Computed values

| crystal | symmetry | system | method | remark | result |
|---|---|---|---|---|---|
| gas-phase silylation NbH3Cp2 + Si2H6 → NbH2(SiH3)Cp2 + SiH4 | - | - | ωB97M-V//ωB97X-D3(BJ) | not checked against measurements | enthalpic barrier at 298 K from infinitely separated reactants along the singlet reaction path 193.2 kJ mol⁻¹ |
| the gas-phase ligand exchange WH3F3 + BH3 → WH4F2 + BH2F | - | - | collision theory for hard spheres 5 Å across | not checked against measurements; no saddle was found, and the real rate may be far lower | log10 k<sub>∞</sub> at 100 °C (upper limit, k<sub>∞</sub> in cm³ molecule⁻¹ s⁻¹) -9.2; log10 k<sub>∞</sub> at 200 °C (upper limit, k<sub>∞</sub> in cm³ molecule⁻¹ s⁻¹) -9.2; log10 k<sub>∞</sub> at 300 °C (upper limit, k<sub>∞</sub> in cm³ molecule⁻¹ s⁻¹) -9.1; log10 k<sub>∞</sub> at 400 °C (upper limit, k<sub>∞</sub> in cm³ molecule⁻¹ s⁻¹) -9.1 |
| HfSiO<sub>4</sub> (hafnium silicate) | I4<sub>1</sub>/amd | F-La pair (F<sub>O</sub>–La<sub>Hf</sub>), charge -1, spin 1/2, about Cs symmetry, nucleus: Hf with 7 O at 2.07 to 2.22 Å and 1 F at 2.37 Å, 3.31 Å from the atom with the most spin | PBEsol on HSE06 geometries | this charge is never the stable one; the isotropic part lacks core polarization | isotropic component of the ¹⁷⁷Hf hyperfine tensor 13.2 MHz; dipolar ¹⁷⁷Hf hyperfine coupling constant T (A∥ = a<sub>iso</sub> + 2T) 1.32 MHz |
| amorphous mixed oxide of indium, gallium and zinc in the atomic proportions 2:1:2 | - | O atom (bonded to 3 In; 3.87 Å from the defect) at an O vacancy with one H 3.5 Å away (charge -1; as H on metal; the missing O was bonded to 1 In, 1 Ga and 1 Zn; the metals nearest to the vacant site are Zn at 1.7 Å, In at 1.9 Å, In at 2.4 Å, Zn at 3.3 Å and In at 3.4 Å) | r2SCAN meta-GGA | such values missed their lab check; a learned potential made the glass; it may ionize in a larger cell; metals trap two of the electrons, and in HSE06 such forms are almost never as stable as charge +1 | ¹⁷O quadrupole coupling constant (C_Q) -2.74 MHz; quadrupolar asymmetry parameter η<sub>Q</sub> 0.89 |
| monoclinic zirconia | - | substitutional Rh on the Zr site (Rh<sub>Zr</sub>), charge 0, spin 1/2, about C1 symmetry, nucleus: Zr with 7 O at 2.07 to 2.27 Å, 3.61 Å from the atom with the most spin | PBEsol on HSE06 geometries | hardly checked against measurements for such a metal; the isotropic part is numerically unsure by about 3 MHz; the isotropic part lacks core polarization | ⁹¹Zr Fermi contact term A<sub>iso</sub> -3.55 MHz |
| alpha-quartz SiO2 | P3221 | Hf on Si's site next to interstitial Na, net spin 0 μB at charge +1 and 1 μB at charge 0 | r2SCAN meta-GGA | one charge is never the lowest (negative U); such values missed their lab check | energy released on relaxing charge state +1 from the equilibrium geometry of charge state 0 to its own 1.57 eV; S<sub>HR</sub> in charge state +1, from the geometry of charge state 0 58; effective phonon energy ħΩ in charge state +1, along the +1/0 configuration coordinate 22 meV; effective phonon energy ħΩ in charge state 0, along the +1/0 configuration coordinate 25 meV; FWHM at 0 K of the luminescence from hole capture by a centre of charge 0 0.61 eV |
| Si<sub>3</sub>H<sub>8</sub> adsorbed on the Br-precovered (6.5 nm⁻²), Si-terminated (112) surface of tetragonal MoSi<sub>2</sub> | - | 1.24 nm² cell | r2SCAN+rVV10//rev-vdW-DF2 | the same calculation in rev-vdW-DF2 missed its lab check on clean surfaces; the surface itself rearranges; the layer has a lower arrangement that the search missed | adsorption energy ΔE<sub>ads</sub> (exothermic negative) -0.46 eV; ΔE<sub>ads</sub> relative to the clean surface (positive = weaker adsorption) 0.07 eV |
| decomposition of surface-bound CH<sub>3</sub>CH<sub>2</sub>OH to surface-bound CH<sub>3</sub>CHOH and H on Ru(0001) with 2.9 coadsorbed PF<sub>3</sub> per nm² | - | 1.02 nm² cell | harmonic transition-state theory on rev-vdW-DF2 | this method missed its lab check on clean surfaces' barriers; any barrier to entering the layer is left out | log10 of the reactive sticking coefficient at 300 °C, neglecting site blocking by the layer -0.8 |
| vacuum-separated Hf<sub>0.5</sub>Zr<sub>0.5</sub>O<sub>2</sub> (101) slab containing 6 cation planes and constructed from the non-centrosymmetric orthorhombic structure (space group Pca2_1) | - | polar axis c, Hf and Zr in alternate planes, 1×2 cell, with 1 × (O²⁻ added on the positive face and O²⁻ taken off on the negative face) per 74 Å² cell | one-shot HSE06 on r2SCAN+rVV10 orbitals and geometries | not checked against measurements; the bare film is only metastable | energy of the modified slab minus that of the bare slab, per pair of charges added to the faces -0.430 eV; change in ionization potential relative to the bare film (from the bulk VBM, averaged over both surfaces) -0.23 eV |
| N on O's site with added H near the interface of amorphous HfO2 on amorphous In2O3 | - | 2.3 Å into the amorphous In2O3 from interface 1 | HSE06 hybrid DFT | one site in one model; the passivant doesn't stay bonded at the defect; its depth differs with its charge; not checked against measurements | H binding energy at fixed charge state q = 0 (free-atom reference, positive = bound) 4.62 eV |
| α-alumina | R-3c | native Al interstitial (Al<sub>i</sub>), net spin 0 μB at charge -1 and 1 μB at charge -2, in a metastable form at charge -1 | HSE06 hybrid DFT | a lower electronic state was found; such values missed their lab check | energy released on relaxing charge state -1 from the equilibrium geometry of charge state -2 to its own 1.78 eV; S<sub>HR</sub> in charge state -1, from the geometry of charge state -2 38; effective phonon energy ħΩ in charge state -1, along the -1/-2 configuration coordinate 41 meV; effective phonon energy ħΩ in charge state -2, along the -1/-2 configuration coordinate 51 meV; FWHM at 0 K of the luminescence from hole capture by a centre of charge -2 0.60 eV |
| Co substituting for Ni at the Σ9 (221)[1-10] symmetric tilt grain boundary in CsCl-type NiAl | - | substituting for Ni 2.7 Å from the boundary plane, one solute atom per 0.74 nm² | r2SCAN meta-GGA | not checked against measurements | E<sub>seg</sub> relative to a substitutional site in bulk NiAl (negative if bound) 0.19 eV |
| amorphous mixed oxide of indium, gallium and zinc in the atomic proportions 1:4:1 | - | O atom (bonded to 3 Ga; 3.74 Å from the defect) at an O vacancy (charge 0; the missing O was bonded to 3 In and 1 Ga; nearest metals Ga at 1.6 Å, In at 1.8 Å, In at 2.6 Å, In at 2.7 Å and Ga at 3.2 Å) | LAK on r2SCAN geometries | such values missed their lab check; a learned potential made the glass | ¹⁷O quadrupole coupling constant (C_Q) 3.91 MHz |
| bare (110) surface of RuAl | - | ordered monolayer of the amine C4H11N (R-NH2 → RNH2*, R = butyl) | BEEF-vdW on rev-vdW-DF2 geometries | not checked against measurements; r2SCAN+rVV10's magnetism here may be an artefact; a small difference, which magnifies errors | ΔE per added molecule (3.19 → 3.99 molecules/nm², ΔE < 0 favorable) -0.4 eV; ΔE per added molecule (3.99 → 5.32 molecules/nm², ΔE < 0 favorable) -0.6 eV |
| cubic gallium arsenide | - | Co interstitial defect (Co<sub>i</sub>), charge +1, spin 1, about Td symmetry | PBEsol on HSE06 geometries | - | total spin population on the As atoms 0.21 electrons; total spin population on the Co atoms 1.64 electrons; total spin population on the Ga atoms 0.14 electrons |
| amorphous In-Zn oxide (In:Zn = 2:1) | - | O atom (of a hydroxyl; neighbours In at 2.19 Å (which has 6 O), In at 2.23 Å (5 O), In at 2.23 Å (5 O); H at 0.986 Å; 0.99 Å from the defect) at interstitial H (charge +1; as a hydroxyl; nearest metals Zn at 2.3 Å, In at 2.6 Å, In at 2.7 Å, In at 2.7 Å and In at 2.8 Å) | HSE06 ΔSCF on r2SCAN geometries | a learned potential made the glass; the structure isn't a minimum in HSE06; without the cell's charged background, about 0.2 eV higher per unit of positive charge | oxygen 1s core-level binding energy minus its mean value in the film without defects 1.43 eV |
| amorphous indium gallium oxide with an atomic In:Ga ratio of 1:5 | - | Ga atom (bonded to 4 O; 3.88 Å from the defect) at interstitial H (charge -1; as H on metal; nearest metals Ga at 1.5 Å, Ga at 2.7 Å, Ga at 2.9 Å, In at 3.2 Å and Ga at 3.3 Å) | HSE06 on r2SCAN geometries | such values missed their lab check; a learned potential made the glass; usually not the lowest form at this charge; includes a lasting rearrangement of the glass | nuclear quadrupole coupling constant C_Q of ⁷¹Ga 18.3 MHz |
| reaction Ir(EtCp)(cod)* → Ir(cyclo[CCH2CH2CHCHCH2CH2CH])(EtCp)* + H* on Ir(100) | - | cod: 1,5-cyclooctadiene | harmonic transition-state theory on optB88-vdW//rev-vdW-DF2 | the same calculation in rev-vdW-DF2 missed its lab check on barriers | log10 of the forward rate coefficient in s⁻¹ at 200 °C 7.6; log10 of the forward rate coefficient in s⁻¹ at 300 °C 8.6; log10 of the forward rate coefficient in s⁻¹ at 400 °C 9.3; base-10 logarithm of the reactive sticking coefficient at 300 °C 0.0 |
| zinc-blende gallium phosphide | - | vacant P site (Va<sub>P</sub>), net spin 0 μB at charge -1 and 1 μB at charge -2 | HSE06 + one-dimensional multiphonon theory | one charge is never the lowest (negative U); such values missed their lab check badly, and real capture can be far faster | direct multiphonon-emission cross section for conduction-band electron capture at 300 K, q = -1 2.4e-17 cm²; direct multiphonon-emission cross section for conduction-band electron capture at 150 K, q = -1 9.1e-18 cm²; direct multiphonon-emission cross section for conduction-band electron capture at 450 K, q = -1 3.4e-17 cm²; direct multiphonon rate coefficient for electron capture at T = 300 K into the defect with initial charge q = -1 4.5e-10 cm³/s; apparent activation energy for thermally activated electron capture, from σ<sub>n</sub>(T) near 300 K, capture at charge -1 0.03 eV |
| the reaction 3 Zr(CH3O)(MeCp)2(CH3)(g) + 2 SiCl4(g) → ZrSi2(s) + 2 ZrCl4(g) + 6 cyclo[C(CH2)CHCHCHCH](g) + 3/2 C2H2(g) + 3 CO(g) + 21/2 H2(g) | - | - | optB88-vdW//rev-vdW-DF2 | this method missed its lab check, putting depositions too far uphill | reaction energy (electronic) 21.20 eV; reaction free energy at 200 °C with each gas at 1 bar 6.40 eV; reaction free energy at 300 °C with each gas at 1 bar 3.88 eV; reaction free energy at 400 °C with each gas at 1 bar 1.36 eV |
| amorphous Hf2Si2O5N2 | - | reaction Hf-O + NH3 → Hf-NH2 + H-O of one molecule with one Hf-O bond, at one 1.96 Å bond picked for a low product, with the attacked Hf bonded to 6 O, and the leaving O to 2 Hf at an angle of 147° to the bond, with the molecule beside it, before it reacts | r2SCAN+rVV10 | a learned potential made the glass; other bonds change too | distance of the departing oxygen atom from the attacked hafnium atom 1.95 Å; r(Hf_attacked–N_molecule) 3.64 Å; distance d(N–H) between the molecule's N and the H being transferred 1.03 Å; r(leaving O···transferred H) 3.77 Å |
| β-gallium oxide | C2/m | substitutional P on the O site (P<sub>O</sub>), on the 4i site with 3 Ga neighbours at a mean 1.87 Å, in the growth that favours it most, with chemical potentials relative to the elements of -0.64 eV for P and -3.21 eV for O | r2SCAN with HSE06 band edges | an unsure finite-size correction; not checked against measurements | formation energy E<sub>f</sub> of the defect with charge +7 for a Fermi level at the top of the valence band -10.20 eV; formation energy E<sub>f</sub> of the defect with charge +6 for a Fermi level at the top of the valence band -8.82 eV; formation energy E<sub>f</sub> of the defect with charge +5 for a Fermi level at the top of the valence band -8.54 eV; formation energy for E<sub>F</sub> in the middle of the band gap 1.94 eV |
| gaseous BH(tBu)2 | - | name: bis(tert-butyl)borane | G0W0@ωB97X-D3(BJ)//ωB97X-D3(BJ) | - | binding energy of occupied level 1 counted down from the HOMO, degenerate levels counted once 9.9 eV; binding energy of occupied level 2 counted down from the HOMO, degenerate levels counted once 10.6 eV; binding energy of occupied level 3 counted down from the HOMO, degenerate levels counted once 11.6 eV; binding energy of occupied level 4 counted down from the HOMO, degenerate levels counted once 11.9 eV; binding energy of occupied level 5 counted down from the HOMO, degenerate levels counted once 13.1 eV; binding energy of occupied level 6 counted down from the HOMO, degenerate levels counted once 13.4 eV |
| H-terminated Ge(100)-(2×1), one H per dimer atom, after substituting F for 4.7 H per nm² | - | reaction H(surface) + HF(g) → F(surface) + H2(g), 1.28 nm² cell | (RPA+rSE)@PBEsol//r2SCAN+rVV10 | r2SCAN+rVV10 missed its lab check on metals | coverage-averaged reaction energy, 0 → this coverage -0.52 eV |
| clean (100) surface of MgO | - | C atom (in a molecule with no bond to the surface; bonded to 3 H and N; one of 6 alike) of intact adsorbed HfCp(NMe2)3, coverage 0.71 per nm² | HSE06 ΔSCF on r2SCAN+rVV10 geometries | not checked against measurements | C 1s core-level shift (CLS) from the C site with 3 H and one N as bonded neighbors in gas-phase Hf(C5H5)(NMe2)3 -0.28 eV |
| AlN(10-10) with 1 ML of NH<sub>2</sub> on Al and 1 ML of H on N (1 ML = one per top-layer atom of that element) | - | C atom (in C5H7O2, which has no bond to the surface; bonded to 3 H and C; one of 2 alike) of reacted acetylacetone (enol) (split into C5H7O2 (with no bond to the surface) and H (on N)), coverage 1.08 per nm² | r2SCAN+rVV10 | other products may be lower | carbon–hydrogen bond length 1.09 Å; r(C-C) 1.51 Å; z coordinate relative to the highest non-hydrogen atom of the slab without adsorbate 2.8 Å |
| H-passivated Si(100)-2×1 surface made up of H–Si–Si–H dimers | - | band of the umbrella of CH3 bonded to O (mixed with the antisymmetric deformation of CH3 bonded to C; antisymmetric deformation of CH3 bonded to O; one mode per cell) at the reacting site after the step Si-H* + Hf(MeCp)2Me(OMe) → Si-Hf(MeCp)2(OMe)* + CH4, 1.2 nm² cell | DFT (PBEsol) | not checked against measurements; the product may have lower forms | infrared band strength per cell for out-of-plane polarisation 0.1 km/mol |
| O diffusion along the Σ13 (431)[-111] symmetric tilt grain boundary in bcc Mo | - | - | RPBE | the same calculation in r2SCAN missed its lab check; the path in the bulk is nearly flat, and its top is unsure | change in diffusion activation energy from bulk to boundary (direction of lowest activation energy) 0.62 eV |
| gas-phase dissociation Sc(allyl)3⁺ → Sc(allyl)2 + allyl⁺ | - | - | ωB97M-V//ωB97X-D3(BJ) | not checked against measurements | dissociation energy at 0 K 3.85 eV |
| MoBr<sub>4</sub>/Mo<sub>5</sub>Si<sub>3</sub>(110) (Si-terminated) | - | - | optB88-vdW//rev-vdW-DF2 | the same calculation in rev-vdW-DF2 missed its lab check on binding energies; some starts fell apart, so it may be short-lived | adsorption free energy in the harmonic approximation at 200 °C and 10 Pa -1.67 eV; adsorption free energy in the harmonic approximation at 300 °C and 10 Pa -1.38 eV; adsorption free energy in the harmonic approximation at 400 °C and 10 Pa -1.10 eV |
| Al<sub>2</sub>SiO<sub>5</sub> in non-crystalline form | - | one Kr atom, at one cell's lowest site, centred 2.91 Å from the nearest atom of the undisturbed glass, closest contact Kr to O 3.01 Å, at rest | r2SCAN+rVV10 | a learned potential made the glass | harmonic vibrational frequency of the guest's highest mode with the glass atoms frozen 90 1/cm; 2nd highest harmonic vibrational wavenumber of the guest in the rigid glass 60 1/cm; 3rd highest guest harmonic frequency in the frozen-host approximation 50 1/cm |
| Rh(acac)(CO)2 adsorbed on Rh(111) precovered with 5.1 C2H5 per nm² | - | 1.57 nm² cell, acac: acetylacetonate | optB88-vdW//rev-vdW-DF2 | the same calculation in rev-vdW-DF2 missed its lab check on clean surfaces | adsorption energy ΔE<sub>ads</sub> (exothermic negative) -1.66 eV; ΔE<sub>ads</sub> relative to the clean surface (positive = weaker adsorption) 1.61 eV |